Q: What does PBEsol+DMFT give for Ag2CoBr4 (I-42m)?
A: The theoretical energy gap is 2.48 eV.

Q: What does WC give for tetragonal Ag$_3$PO$_4$ (silver phosphate) (I$\bar{4}$2m)?
A: The theoretical energy gap is 0.00 eV.

Task: estimate the r2SCAN+SOC result for tetragonal AlPt$_2$ZrCa (I$\bar{4}$m2).
Answer: theoretical energy gap 0.00 eV

Task: estimate the HSE06 result for Ge5S4Te (I-4m2) (remark: doubtful: it relaxed to a cell whose proportions differ from the given one's by over 8%).
Answer: theoretical energy gap 0.00 eV